Simulation summary

Task: estimate the r²SCAN result for the (0001) surface plane of Fe2P-type Pd₂Ge (remark: on the Pd3Ge side of (0001), next to Pd).
Answer: barrier to splitting adsorbed H2S in r2SCAN 0.29 eV, transition-state energy for splitting H2S in r2SCAN -0.324 eV and energy of H2S's fragments side by side in r2SCAN -0.92 eV

Q: What does r²SCAN give for BaMnO4 [Pnma]?
A: The elongation of the equilibrium shape is 1.05, the flatness of the equilibrium shape is 1.023, the share of the equilibrium shape on its main form of face is 37 %, the mean surface energy of the equilibrium shape is 0.37 J/m², the formation energy of a 5 nm particle is -2.162 eV per atom and the sphericity of the equilibrium shape is 0.92.

Q: What does HSE give for chalcopyrite CdSiAs2 [I-42d]?
A: The computed least direct gap is 1.44 eV and the density is 5.03 g/cm³.
As measured, it has a band gap of 1.6 eV and a density of 5.12 g/cm³ (chalcopyrite, 298 K, X-ray).

Task: estimate the RPBE result for the (105) surface plane of orthorhombic BiIn₂Te₃ [Immm, no. 71].
Answer: surface energy 0.1 J/m2